Simulation summary

r2SCAN+D3(BJ) gives the point defect Ca_Mg⁰ in Rb₂CaMgBi₂ [P4̄m2] (24-atom host supercell, chemical potentials taken from the elemental phases) a formation enthalpy of -0.69 eV.
rVV10 gives the point defect V_Se⁰ in Pb₄S₃Se [Cmmm] (32-atom host supercell, chemical potentials taken from the elemental phases) (remark: doubtful: it includes the strain energy of another functional's geometry) a formation enthalpy of 2.07 eV.
GAM gives the point defect V_Ti⁰ (site 3 of 3) in ZrTi₂N₃ [P3̄m1] (48-atom host supercell, chemical potentials taken from the elemental phases) (remark: doubtful: it includes the strain energy of another functional's geometry) a formation enthalpy of 2.67 eV.
DFT (PBEsol) predicts that the point defect V_Al⁰ in Ti₂MnFeRh₂Al₂ [P4̄m2] (32-atom host supercell, chemical potentials taken from the elemental phases) has a formation enthalpy of 4.26 eV.